Computed values

crystal; system; theory; mean Born effective charge of Zr [e]; mean Born effective charge of O [e]
monoclinic (P21/c) ZrO2; clamped to the polar phase's (001) plane at +3% biaxial strain, in its own lowest orientation; r2SCAN+rVV10; 5.29; -2.64